DD-r2SCANH with spin-orbit coupling gives Sr4SnSe2S3 (No. 166) a calculated band gap of 2.70 eV. r2SCAN meta-GGA gives Zr3CTe (No. 63) a net magnetic moment μ of 0.00 μB per atom. r2SCAN meta-GGA gives RaAgAuGeS4 (C2) a cell volume per atom of 25.7 A^3/atom. r2SCAN meta-GGA predicts that In2P3N7 (No. 5) has a cell volume per atom of 12.5 A^3/atom.